Calculated properties

With PBEsol, we obtain for SbB2N3 (space group Cmc2_1, #36) a ρ of 5.436 g cm⁻³, an average nearest-neighbor distance of 1.639 Å, a unit-cell parameter a of 2.674 Å, a unit-cell edge length b of 20.05 Å, a unit-cell parameter c of 4.225 Å and an average Sb-site bond length (4 nearest neighbors) of 2.310 Å. Calculations on a freestanding sheet of VS2 (vanadium sulfide) (on the lattice of WS2) with MS2 yield a largest on-site spin moment of 0.910 μ_B. With HSE06, we obtain for In5AlSb4As2 (space group Cm, #8) a theoretical minimum vertical band gap of 0.265 eV. Calculations on ScZnAlO4 (scandium zinc aluminum oxide) (space group R3m, #160) (+2% biaxial strain in the (0001) plane, other dimensions held) with PBEsol yield a theoretical bandgap energy of 3.07 eV. Calculations on Au5CuSn6 intermetallic (space group P-3m1, #164) (+1.6% biaxial strain in the (0001) plane, other dimensions held) with PBE+D3 yield a near-Fermi-level density of states (DOS, window half-width ≈ 0.4 eV) of 0.347 states/eV per atom. With Stillinger-Weber (force field), we obtain for Cd4SSe2Te (space group Pm, #6) (+1.5% biaxial strain in the (010) plane) an E_strain of 3.990 meV atom⁻¹ and a ⟨σ∥⟩ (tension positive) of 1.463 GPa. With r2SCAN, we obtain for Sn3STe2 (space group I4/mmm, #139) (on the lattice of Ge3STe2) a near-Fermi-level density of states (DOS, window half-width ≈ 0.2 eV) of 0.161 states/eV per atom. With PBEsol, we obtain for IrCuAl (space group P3m1) (at 9 GPa) (remark: without LO-TO splitting) a highest-frequency Γ mode without LO–TO splitting of 401 1/cm. With PBEsol, we obtain for enargite-type Cu3PSe4 (+1% biaxial strain in the (100) plane, other dimensions held) an E_strain of 1.925 meV atom⁻¹ and a ⟨σ∥⟩ (tension positive) of 1.670 GPa. With PET-OMAD-S (machine-learned potential), we obtain for TiSi5C6 (space group P3m1, #156) an E_form of -0.20 eV atom⁻¹. With PBE, we obtain for SrPbTi2O6 (strontium lead titanium oxide) (space group P4mm, #99) a ρ of 6.287 g cm⁻³, an average nearest-neighbor distance of 2.028 Å, a unit-cell parameter a of 5.535 Å, a unit-cell parameter c of 4.195 Å and an average Sr-site bond length (4 nearest neighbors) of 2.637 Å. With LDA, we obtain for Li7Mg intermetallic (space group P-6m2, #187) (+2.4% biaxial strain in the (0001) plane) a near-Fermi-level density of states (DOS, window half-width ≈ 0.2 eV) of 0.486 states/eV per atom. Calculations on Pt2InSb (platinum indium antimonide) (space group P2_1/m, #11) with PET-OMat-S (machine-learned potential) yield a lowest optical-branch frequency at the BZ center (negative for an imaginary mode) of 40.83 1/cm. Calculations on Fe3Ni4Hg intermetallic (space group Pmmm, #47) with WC yield a total magnetic moment per atom of 1.28 μ_B/atom. With MACE-MPA-0 (machine-learned potential), we obtain for Pb2TiNbO6 (lead titanium niobium oxide) (space group Amm2, #38) (remark: doubtful: it relaxed to a cell whose proportions differ from the given one's by over 8%) a G_VRH of 36.89 GPa, a Young's modulus (Voigt–Reuss–Hill average) of 97.20 GPa, a Poisson's ratio (Hill) of 0.317, a longitudinal acoustic velocity (polycrystalline average) of 4.285 km/s, a transverse sound velocity vt of the polycrystalline aggregate of 2.216 km/s and a θD^el of 303.6 K. Calculations on In2GeSiO7 (space group Cm, #8) (+2.4% biaxial strain in the (010) plane, other dimensions held) with PBE (remark: doubtful) yield a hole effective mass mh* harmonically averaged over directions of 2.961 m0 and an E_strain of 12.79 meV atom⁻¹. With rev-vdW-DF2, we obtain for beta-SnSe (space group Cmcm) (+1.6% biaxial strain in the (010) plane) a first-shell Sn bond distance (max.) of 3.070 Å and a perpendicular strain ε⊥ along the (010) normal of -0.354 %. With GLLB-SC, we obtain for rock-salt AgCl (space group Fm-3m, #225) a hole effective mass mh* harmonically averaged over directions of 0.753 m0. Calculations on Ga2AlSbAs2 (space group P3m1) with PBEsol yield an E_form of -0.22 eV atom⁻¹. Calculations on K4ZnP2 (space group R-3m) (on the lattice of K4CdP2) with PET-OMat-S (machine-learned potential) yield a lowest optical-branch frequency at the BZ center (negative for an imaginary mode) of 53.51 1/cm. Calculations on SrPd2Sb2 (strontium palladium antimonide) (space group I4/mmm, #139) (on the lattice of SrPd2Ge2) with PBE yield a near-Fermi-level density of states (DOS, window half-width ≈ 0.2 eV) of 0.328 states/eV per atom. With SCAN, we obtain for Ga2PAs (space group P3m1) a volume per atom of 21.6 Å³ per atom. Calculations on WRe3O12 (space group Pmm2) with r2SCAN+rVV10 yield an E_form of -1.78 eV atom⁻¹. Calculations on HfZrO4 (hafnium zirconium oxide) (space group I-4m2, #119) (+4.5% shear strain between [110] and [001]) with r2SCAN yield an average nearest-neighbor distance of 2.065 Å, a minimum first-shell distance around Hf of 2.061 Å and a first-shell Hf bond distance (max.) of 2.128 Å.